Simulation summary

Q: What does ωB97M-V//r²SCAN+rVV10 with a CCSD(T) cluster correction give for the etch step (*NH)2(*O)SiF + HF(g) + NH3(g) → (*NH)(*O)SiF2···*NH2 + NH3(g) (HF adding across the Si-N back bond, with NH3 as the proton's relay; NH in place of two of the site's O neighbours) on α-cristobalite SiO2(101) with 4.9 single silanols per nm² (1.63 nm² cell) (remark: r2SCAN+rVV10 missed its lab check on barriers; a higher saddle may lie on the way; the saddle covers only a later part of the step)?
A: The activation barrier (from the adsorbed state) is 0.60 eV, the transition-state energy (relative to the separated reactants) is -0.62 eV and the overall barrier (largest rise from any state to a later one, desorption included) is 0.77 eV.

Task: estimate the HSE06-D3(BJ)//r²SCAN+rVV10 with a CCSD(T) cluster correction result for the etch step (*Si)3Si(CH3) + HF(g) + HF(g) → (*Si)3SiF + CH4(g) + HF(g) (HF replacing CH3, with a second HF as the proton's relay) on CH3-passivated Si(111) with one CH3 per outermost Si atom (1.15 nm² cell) (remark: r2SCAN+rVV10 missed its lab check on barriers; a lower path may exist).
Answer: activation barrier (from the adsorbed state) 2.55 eV, transition-state energy (relative to the separated reactants) 2.14 eV and reverse barrier (from the adsorbed products) 3.89 eV

Q: What does HSE06-D3(BJ)//r²SCAN+rVV10 give for the etch step (*Ge)2(*GeF)GeF + Br2(g) → (*Ge)2GeBrF + *GeBrF (Br2 breaking the Ge-Ge dimer bond) on dimerized Ge(100)-(2×1) with one terminal Ge-F bond per dimer atom (1.28 nm² cell) (remark: r2SCAN+rVV10 missed its lab check on barriers; a lower path may exist; a state is metallic, and so sensitive to the k-mesh; its electronic state is in doubt)?
A: The activation barrier (from the adsorbed state) is 1.06 eV, the transition-state energy (relative to the separated reactants) is 0.77 eV, the reverse barrier is 3.56 eV and the overall barrier (largest rise from any state to a later one) is 1.06 eV.

Q: What does HSE06-D3(BJ)//r²SCAN+rVV10 give for the etch step (*N)2SiCl2 + HF(g) → (*N)SiCl2F + *NH (HF breaking the Si-N back bond; once the site has reacted with 1 HCl; the site also has a dative bond to *NH2) on β-Si3N4(0001) slab covered with 6.0 Cl/nm² and 6.0 NH/nm² (1.50 nm² cell) (remark: r2SCAN+rVV10 missed its lab check on barriers; a barrierless path may exist; includes the relief of any strain from the step before)?
A: The activation barrier (from the adsorbed state) is 0.43 eV, the transition-state energy (relative to the separated reactants) is 0.66 eV and the overall barrier (largest rise from any state to a later one) is 0.66 eV.